First-principles data

harmonic transition-state theory on rev-vdW-DF2 run on reaction Ru(C2H5)Cp(CO)2* → Ru(C2H4)Cp(CO)2* + H* on Ru(0001) precovered with 1.9 (Cp) per nm², surface cell area 1.59 nm² (remark: this method missed its lab check on clean surfaces' barriers; may be too fast, as any rise to the separated fragments isn't counted) finished: log10(k_1/s⁻¹), forward step, T = 200 °C = 4.8, log10(k_1/s⁻¹), forward step, T = 300 °C = 6.2, log10(k_1/s⁻¹), forward step, T = 400 °C = 7.3, log10(s_r) at 300 °C, with s_r the reactive sticking coefficient without blocking by the layer = 0.0
r2SCAN + Boltzmann transport with a constant mean free path run on LaAuIn (P-62m), relaxed using the r2SCAN functional (remark: not checked against measurements) finished: [ρ(B) − ρ(0)]/ρ(0) (orbital, B ⊥ J, mean of three axes, Bλ = 100 T nm) = 0.63 %, [ρ(B) − ρ(0)]/ρ(0) (orbital, B ⊥ J, mean of three axes, Bλ = 1000 T nm) = 28 %, longitudinal Lorentz-force magnetoresistance Δρ/ρ_0 (three-axis mean, B × mean free path = 100 T nm) = 0.21 %, longitudinal Lorentz-force magnetoresistance Δρ/ρ_0 (three-axis mean, B × mean free path = 1000 T nm) = 8.3 %
LAK ΔSCF on r2SCAN geometries run on amorphous In-Ga-Zn-O (In:Ga:Zn = 2:2:1), O atom (neighbours Zn at 1.95 Å (which has 4 O), In at 2.11 Å (5 O), In at 2.16 Å (6 O), In at 2.24 Å (6 O)), non-defective cell, melt-quench realization 3 (remark: not checked against measurements; a learned potential made the glass) finished: O 1s chemical shift in binding energy, referenced to the average of all O sites in the defect-free film = 0.16 eV
r2SCAN + Kubo-Greenwood on PBEsol geometries run on a-Mo5Si3, prepared by melt quenching, static atoms (remark: this method missed its lab check on glasses; a learned potential made the glass) finished: residual electrical resistivity = 170 μΩ-cm